First-principles data

Experiment gives unstrained Cu2GeHgS4 (high-temperature orthorhombic, Pmn21) a band gap of 1.6 eV. stannite Cu2GeHgS4 (uniaxially strained by -1% along [100]) was studied in MVS, where its theoretical band gap Eg equals 0.9 eV.